Computed values

r2SCAN meta-GGA predicts that an O atom (bonded to 3 Ga at 1.90 to 1.97 Å) in amorphous InGaZnO4 with a low mass density of 4.75 g cm⁻³ (sample 1, generated by quenching, no defect introduced) (remark: such values missed their lab check; a learned potential made the glass) has a quadrupole coupling C_Q of ¹⁷O of 5.09 MHz and a field-gradient asymmetry η of 0.22.